DFT results

With RS-DDH, we obtain for ordered CdSe0.5Te0.5 (P3m1, trigonal) a computed maximum gap around the Fermi energy of 1.141 eV and a computed gap between the highest occupied and lowest unoccupied levels of 1.141 eV.
Calculations on GaIn3SSe3 (Pmc21, orthorhombic) with rVV10 yield a bulk modulus K of 28 GPa.
Calculations on GeSi3C3Sn (P3m1) with HSE06 yield a near-Fermi-level density of states (DOS, window half-width ≈ 0.4 eV) of 0.099 states/eV per atom.
Calculations on CrLa2O6(0 0 1) surface (C2/c, monoclinic) (film thickness 8.0 Å) with BEEF-vdW (remark: doubtful: it includes the strain energy of another functional's geometry) yield a γ_surf of 0.60 J/m².
With r2SCAN+SOC, we obtain for a Zn-on-Ga substitution in AlGa2Ni3 (P-3m1, trigonal) (substitution level 1/12) a near-Fermi-level density of states (DOS, window half-width ≈ 0.4 eV) of 0.458 states/eV per atom.
With r2SCAN, we obtain for W substituting for Ge in HfGeO4 (I41/a) (1 in 4) a computed maximum gap around the Fermi energy of 2.634 eV and a computed gap between the highest occupied and lowest unoccupied levels of 1.276 eV.
With HSE06, we obtain for Fe8Zn (I4/mmm, tetragonal) (remark: doubtful: it includes the strain energy of another functional's geometry) a heat of formation of 0.02 eV/atom.
With r2SCAN, we obtain for a Ca-on-Pt substitution in delafossite CoO2Pt (14.3% Ca doping) a cell parameter a of 2.846 angstrom, a c lattice constant of 17.97 angstrom, a mean distance between the dopant and its 2 nearest neighbours of 2.154 angstrom and a change in average atomic volume of 2.681 %.